First-principles data

| Compound | Space group | Case | Functional | Remark | Result |
|---|---|---|---|---|---|
| spinel GeFe2O4 | - | (111) biaxial strain, ε∥ = +1.5%, ε⊥ = 0 | DFT-PBEsol | - | average nearest-neighbor distance 1.892 angstrom; minimum distance from O to its nearest neighbors 1.802 angstrom; first-shell O bond distance (max.) 1.802 angstrom |
| 2H ε-GaSe | - | +2.4% strain along the [11-20] axis, no transverse cell relaxation | PBE+D3(BJ) | - | average nearest-neighbor distance 2.465 angstrom; minimum distance from Se to its nearest neighbors 2.481 angstrom; first-shell Se bond distance (max.) 2.496 angstrom |
| Mo3 N4 W1 | P2/m | +1% strain along the [010] axis, no transverse cell relaxation | DFT-PBEsol | - | average nearest-neighbor distance 2.164 angstrom; minimum distance from W to its nearest neighbors 2.159 angstrom; first-shell W bond distance (max.) 2.162 angstrom |
| Ga2 N1 P1 | P-6m2 | fixed Al2NP cell | PBE+D3(BJ) | - | average nearest-neighbor distance 2.081 angstrom; ⟨dNN⟩ (Ga site, 3-fold coordination) 2.081 angstrom |
| Te2 V1 | - | ultrathin sheet, in-plane uniaxial ε = +0.75%, ⊥ shortest lattice translation | DFT-PBE | - | average nearest-neighbor distance 2.708 angstrom; out-of-plane distance between the outermost atoms 3.456 angstrom; minimum distance from Te to its nearest neighbors 2.708 angstrom; first-shell Te bond distance (max.) 2.714 angstrom; in-plane lateral strain -0.160 % |
| MnTe | Fm-3m | +1.5% biaxial strain in the (111) plane, other dimensions held | DFT-PBEsol | not the ground state | average nearest-neighbor distance 2.823 angstrom; minimum distance from Te to its nearest neighbors 2.823 angstrom; first-shell Te bond distance (max.) 2.823 angstrom |
| S3 Sb2 | Pnma | +1.5% strain along the [010] axis, no transverse cell relaxation | PBE+D3(BJ) | - | average nearest-neighbor distance 2.543 angstrom; minimum distance from S to its nearest neighbors 2.498 angstrom; first-shell S bond distance (max.) 2.681 angstrom |
| ZnWO4 | P2/c | +2% uniaxial strain along [010], other dimensions held | DFT-PBE | - | average nearest-neighbor distance 1.895 angstrom; minimum distance from Zn to its nearest neighbors 2.075 angstrom; first-shell Zn bond distance (max.) 2.335 angstrom |
| ZrS2 | - | sheet | DFT-PBEsol | - | average nearest-neighbor distance 2.550 angstrom; out-of-plane distance between the outermost atoms 2.899 angstrom; a-axis lattice constant 3.633 angstrom; ⟨dNN⟩ (S site, 3-fold coordination) 2.550 angstrom |
| Al1 Ga2 N3 | P3m1 | (0001) biaxial strain, ε∥ = -1.5%, ε⊥ = 0 | DFT-PBEsol | - | average nearest-neighbor distance 1.902 angstrom; minimum distance from Al to its nearest neighbors 1.884 angstrom; first-shell Al bond distance (max.) 1.892 angstrom |
| Hf2 Mg1 O6 Zn1 | R3 | (0001) biaxial strain, ε∥ = -2.4%, ε⊥ = 0 | DFT-r2SCAN | - | average nearest-neighbor distance 1.996 angstrom; minimum distance from Zn to its nearest neighbors 2.016 angstrom; first-shell Zn bond distance (max.) 2.228 angstrom |
| S4 Se4 Sn3 Zr1 | P3m1 | (0001) biaxial strain, ε∥ = +2.4%, ε⊥ = 0 | PBE+D3(BJ) | - | average nearest-neighbor distance 2.660 angstrom; minimum distance from S to its nearest neighbors 2.622 angstrom; first-shell S bond distance (max.) 2.630 angstrom |
| La1 O6 Sc2 Y1 | Fm-3m | fixed LaYAl2O6 cell | DFT-PBEsol | - | average nearest-neighbor distance 2.018 angstrom; ⟨dNN⟩ (Sc site, 6-fold coordination) 1.863 angstrom |
| Hf1 Si2 Zr1 | Pmc2_1 | (010) biaxial strain, ε∥ = +1.6%, ε⊥ = 0 | DFT-PBE | - | average nearest-neighbor distance 2.625 angstrom; minimum distance from Hf to its nearest neighbors 2.748 angstrom; first-shell Hf bond distance (max.) 2.941 angstrom |
| C3 Si3 Sn2 | Cm | +2.25% strain along the [001] axis, no transverse cell relaxation | DFT-r2SCAN | - | average nearest-neighbor distance 1.925 angstrom; minimum distance from C to its nearest neighbors 1.543 angstrom; first-shell C bond distance (max.) 2.255 angstrom |
| SnCd2SeTe2 | P-3m1 | on the lattice of SnGe2SeTe2 | DFT-r2SCAN | - | average nearest-neighbor distance 2.960 angstrom; ⟨dNN⟩ (Cd site, 6-fold coordination) 2.947 angstrom |